{"formula": "reaction Rh(cyclo[CH2CH2CHCHCH2CHCHCH])(Cp)* → Rh(Cp)* + cyclo[CH2CH2CHCHCH2CHCHCH]* on Rh(100)", "xc": "rev-vdW-DF2", "remark": "close to its periodic image, so may depend on the cell's size; DFT didn't follow the whole path; an earlier saddle may be higher", "Rh-C distance in the transition state (breaking bond) [Å]": 3.03, "magnitude of the transition state's imaginary frequency (rigid slab) [cm-1]": 66, "net Bader charge on the adsorbate in the transition state [e]": -0.45, "zero-point correction to the forward barrier [eV]": -0.05}